Computed values

When ordered Ge0.125Si0.875 [P-43m] is calculated with r²SCAN, the rms displacement along one axis at 0 K (Ge) is 0.040 Å and the rms displacement along one axis at 0 K (Si) is 0.048 Å.
We ran r²SCAN on Ca(N3)2 [Fddd] and found that its rms displacement along one axis at 0 K (Ca) is 0.051 Å and its rms displacement along one axis at 0 K (N) is 0.068 Å.
When olivine-type CaYGaO4 is calculated with r²SCAN, the rms displacement along one axis at 0 K (Ca) is 0.046 Å, the rms displacement along one axis at 0 K (Y) is 0.035 Å, the rms displacement along one axis at 0 K (Ga) is 0.037 Å and the rms displacement along one axis at 0 K (O) is 0.055 Å.
When ordered CoGa0.5Al0.5 [Fm-3m] is calculated with r²SCAN, the rms displacement along one axis at 0 K (Co) is 0.038 Å, the rms displacement along one axis at 0 K (Ga) is 0.037 Å and the rms displacement along one axis at 0 K (Al) is 0.046 Å.
When Na2GeS3 [P2_1/c] is calculated with r²SCAN, the rms displacement along one axis at 0 K (Na) is 0.079 Å, the rms displacement along one axis at 0 K (Ge) is 0.044 Å and the rms displacement along one axis at 0 K (S) is 0.060 Å.
We ran r2SCAN+U on MnSb2O4 [P42/mbc] and found that its rms displacement along one axis at 0 K (Mn) is 0.045 Å, its rms displacement along one axis at 0 K (Sb) is 0.039 Å and its rms displacement along one axis at 0 K (O) is 0.063 Å.
We ran r²SCAN on half-Heusler HoPtSb and found that its rms displacement along one axis at 0 K (Ho) is 0.031 Å, its rms displacement along one axis at 0 K (Pt) is 0.032 Å and its rms displacement along one axis at 0 K (Sb) is 0.034 Å.
We ran r2SCAN+rVV10 on KNdTe2 [R-3m] and found that its rms displacement along one axis at 0 K (K) is 0.064 Å, its rms displacement along one axis at 0 K (Nd) is 0.039 Å and its rms displacement along one axis at 0 K (Te) is 0.041 Å.
We ran r²SCAN on Ni3Ti-type ZrPd3 and found that its rms displacement along one axis at 0 K (Zr) is 0.036 Å and its rms displacement along one axis at 0 K (Pd) is 0.035 Å.
We ran r2SCAN+rVV10 on InI [Cmcm] and found that its rms displacement along one axis at 0 K (In) is 0.059 Å and its rms displacement along one axis at 0 K (I) is 0.050 Å.
We ran r²SCAN on ordered Mg0.5Cd0.5S [R3m] and found that its rms displacement along one axis at 0 K (Mg) is 0.060 Å, its rms displacement along one axis at 0 K (Cd) is 0.046 Å and its rms displacement along one axis at 0 K (S) is 0.054 Å.
When chlorosodalite (Na4Al3Si3O12Cl) is calculated with r²SCAN, the rms displacement along one axis at 0 K (Na) is 0.069 Å, the rms displacement along one axis at 0 K (Al) is 0.045 Å, the rms displacement along one axis at 0 K (Si) is 0.042 Å, the rms displacement along one axis at 0 K (O) is 0.060 Å and the rms displacement along one axis at 0 K (Cl) is 0.067 Å.
When BaNiGe [Pnma] is calculated with r²SCAN, the rms displacement along one axis at 0 K (Ba) is 0.043 Å, the rms displacement along one axis at 0 K (Ni) is 0.046 Å and the rms displacement along one axis at 0 K (Ge) is 0.046 Å.
We ran r²SCAN on LaYO2(CN2) [P3m1] and found that its rms displacement along one axis at 0 K (La) is 0.032 Å, its rms displacement along one axis at 0 K (Y) is 0.036 Å, its rms displacement along one axis at 0 K (C) is 0.059 Å, its rms displacement along one axis at 0 K (O) is 0.056 Å and its rms displacement along one axis at 0 K (N) is 0.067 Å.
When ErZnAsO [P4/nmm] is calculated with r²SCAN, the rms displacement along one axis at 0 K (Er) is 0.032 Å, the rms displacement along one axis at 0 K (Zn) is 0.048 Å, the rms displacement along one axis at 0 K (As) is 0.043 Å and the rms displacement along one axis at 0 K (O) is 0.053 Å.
When Ti3O5 [C2/m] is calculated with r2SCAN+U, the rms displacement along one axis at 0 K (Ti) is 0.039 Å and the rms displacement along one axis at 0 K (O) is 0.054 Å.
We ran r2SCAN+rVV10 on Sr5MnS6 [C2/m] and found that its rms displacement along one axis at 0 K (Sr) is 0.042 Å, its rms displacement along one axis at 0 K (Mn) is 0.067 Å and its rms displacement along one axis at 0 K (S) is 0.055 Å.
When Ba2YAg5Se6 [C2/m] is calculated with r2SCAN+rVV10, the rms displacement along one axis at 0 K (Ag) is 0.051 Å, the rms displacement along one axis at 0 K (Ba) is 0.041 Å, the rms displacement along one axis at 0 K (Y) is 0.042 Å and the rms displacement along one axis at 0 K (Se) is 0.044 Å.
We ran r²SCAN on Ag2MgSiS4 [I-4] and found that its rms displacement along one axis at 0 K (Ag) is 0.056 Å, its rms displacement along one axis at 0 K (Mg) is 0.061 Å, its rms displacement along one axis at 0 K (Si) is 0.049 Å and its rms displacement along one axis at 0 K (S) is 0.054 Å.
When low-temperature phase MnBi [P6_3/mmc] is calculated with r²SCAN, the rms displacement along one axis at 0 K (Mn) is 0.049 Å and the rms displacement along one axis at 0 K (Bi) is 0.036 Å.
We ran r²SCAN on K3EuV2O8 [P21/m] and found that its rms displacement along one axis at 0 K (K) is 0.063 Å, its rms displacement along one axis at 0 K (Eu) is 0.035 Å, its rms displacement along one axis at 0 K (V) is 0.040 Å and its rms displacement along one axis at 0 K (O) is 0.070 Å.
When Nb2Co2AlSb [I-42d] is calculated with r²SCAN, the rms displacement along one axis at 0 K (Nb) is 0.033 Å, the rms displacement along one axis at 0 K (Co) is 0.037 Å, the rms displacement along one axis at 0 K (Al) is 0.047 Å and the rms displacement along one axis at 0 K (Sb) is 0.031 Å.
When MnPt4 [I4/m] is calculated with r²SCAN, the rms displacement along one axis at 0 K (Mn) is 0.043 Å and the rms displacement along one axis at 0 K (Pt) is 0.030 Å.
When KErO2 [R-3m] is calculated with r²SCAN, the rms displacement along one axis at 0 K (K) is 0.056 Å, the rms displacement along one axis at 0 K (Er) is 0.030 Å and the rms displacement along one axis at 0 K (O) is 0.056 Å.